RbPdSe (space group C2/m, no. 12) was studied in r2SCAN+rVV10, where its formation energy from the elements equals -0.79 eV atom⁻¹. Rb2KAcF8 (space group I-4m2) was studied in r2SCAN meta-GGA, where its formation energy from the elements equals -2.92 eV atom⁻¹. Mg$_{17}$PdGa$_{11}$ (space group Cm, no. 8) was studied in r2SCAN meta-GGA, where its formation energy from the elements equals -0.16 eV atom⁻¹. Within r2SCAN meta-GGA, YCmS$_3$ (space group Cmcm, no. 63) is found to have a formation energy from the elements of -2.33 eV atom⁻¹. Within r2SCAN meta-GGA, Pt$_2$Ga (space group Fm-3m, no. 225) is found to have a formation energy from the elements of -0.56 eV atom⁻¹. YScAsTe (space group R3m, no. 160) was studied in r2SCAN+rVV10, where its formation energy from the elements equals -1.61 eV atom⁻¹. Within r2SCAN meta-GGA, Ca$_3$Pd$_2$Al$_9$ (space group Immm, no. 71) is found to have a formation energy from the elements of -0.49 eV atom⁻¹. Within r2SCAN meta-GGA, La$_4$ZnGa$_2$ (space group R-3m, no. 166) is found to have a formation energy from the elements of -0.45 eV atom⁻¹. Pd$_6$Au$_5$In (space group Cmmm, no. 65) was studied in r2SCAN meta-GGA, where its formation energy from the elements equals -0.24 eV atom⁻¹. Within r2SCAN meta-GGA, Mg$_5$PtIn (space group P4/mmm, no. 123) is found to have a formation energy from the elements of -0.41 eV atom⁻¹. GdNpRu2 (space group P4/mmm) was studied in r2SCAN meta-GGA, where its formation energy from the elements equals -0.31 eV atom⁻¹. NdGdOs$_2$P$_2$O$_2$ (space group P4mm, no. 99) was studied in r2SCAN meta-GGA, where its formation energy from the elements equals -2.02 eV atom⁻¹. SrPd$_2$Sn$_2$ (space group C2/m, no. 12) was studied in r2SCAN meta-GGA, where its formation energy from the elements equals -0.74 eV atom⁻¹. RhPtAg (space group P4/nmm, no. 129) was studied in r2SCAN meta-GGA, where its formation energy from the elements equals -0.02 eV atom⁻¹. Within r2SCAN meta-GGA, Ta$_2$Co$_2$InSb (space group I-42d, no. 122) is found to have a formation energy from the elements of -0.20 eV atom⁻¹. Within r2SCAN meta-GGA, Li3Mg5GeSb3 (space group R3m) is found to have a formation energy from the elements of -0.60 eV atom⁻¹. Within r2SCAN+rVV10, Ba$_3$FeS$_5$ (space group Pnma, no. 62) is found to have a formation energy from the elements of -1.82 eV atom⁻¹. NbMnB (space group Pmma, no. 51) was studied in r2SCAN meta-GGA, where its formation energy from the elements equals -0.49 eV atom⁻¹. CuSc$_2$SbO$_6$ (space group R3, no. 146) was studied in r2SCAN meta-GGA, where its formation energy from the elements equals -2.48 eV atom⁻¹. KNaMnO2 (space group Cccm) was studied in r2SCAN+U, where its formation energy from the elements equals -1.68 eV atom⁻¹. Within r2SCAN meta-GGA, VZn$_7$ (space group Fm-3m, no. 225) is found to have a formation energy from the elements of -0.03 eV atom⁻¹. Ba2PtInO6 (space group R-3m) was studied in r2SCAN meta-GGA, where its formation energy from the elements equals -1.91 eV atom⁻¹. Within r2SCAN meta-GGA, ScHfRh (space group P4/nmm) is found to have a formation energy from the elements of -0.66 eV atom⁻¹. Within r2SCAN meta-GGA, Pd$_6$SiAs$_2$ (space group P-62m, no. 189) is found to have a formation energy from the elements of -0.51 eV atom⁻¹.